First-principles data

Compound, System, Method, Remark, Binding energy per atom relative to isolated adatoms (positive = bound) [eV], "Single-atom removal energy, referenced to an isolated adatom on the surface [eV]", Cluster binding energy per atom with respect to atoms in vacuum (> 0 if bound) [eV], ΔE of fission into supported clusters of size 2 and 2 [eV]
Bi_4 on fully CH₃-terminated Si(111) (one CH₃ on each top Si atom), "most stable configuration found, no reaction with the surface", DFT-PBEsol, the same calculation in r2SCAN+rVV10 missed its lab check, 2.38, 4.01, 2.43, 3.42